Q: What does HSE give for Cu2GdLaO2Se2 [P4mm, No. 99]?
A: The calculated band gap is 2.43 eV.

Q: What does r²SCAN give for BaLa2O4 [Fd-3m, No. 227]?
A: The field gradient's asymmetry (O) is 0.00, the quadrupole coupling size (O) is 0.367 MHz and the highest NQR line (O) is 0.110 MHz.

Task: estimate the r²SCAN result for La2RhIrB2N2 [P-4m2].
Answer: energy of formation -1.25 eV per atom

Task: estimate the r²SCAN result for RhPd6Cu [P4/mmm].
Answer: states at the Fermi level 0.96 per eV per atom